First-principles data

MACE-MPA-0+D3(BJ) (machine-learned potential) predicts that In3GaSb2PAs in No. 6 has an energy of mixing from GaIn3P3As and GaIn3Sb3As in the Pm structure of 14.18 meV/atom.